HSE06 gives the (100) surface of Ru4Ir5 (space group I4/mmm) (8.1 Å film) a WF of 4.48 eV.
r²SCAN predicts that a (11-20) slab of Cr2GaC (chromium gallium carbide) (space group #166) (film thickness 5.7 Å) (remark: doubtful) has a WF of 4.37 eV.
PBEsol predicts that a Zr3Ir2PdAl3(10-10) slab (space group #189) (film thickness 6.2 Å) has a WF of 3.81 eV.
r²SCAN gives a CuSn2(110) slab (space group #225) (film thickness 11.3 Å) a WF of 4.38 eV.
r²SCAN+SOC predicts that a Zr8Au(001) slab (space group #139) (film thickness 8.4 Å) has a WF of 3.58 eV.
HSEsol gives the (10-10) surface of Hf2Mn3Ga (space group P63/mmc) (4.2 Å film) a WF of 4.22 eV.
r²SCAN predicts that a SrScPt2Zn(100) slab (space group #119) (film thickness 6.3 Å) has a WF of 3.52 eV.
PBEsol gives a (001) surface slab of Mg3PdIn (~9 Å thick, indexed on the ordered crystal's axes, outermost In replaced by Tl) a WF of 3.96 eV.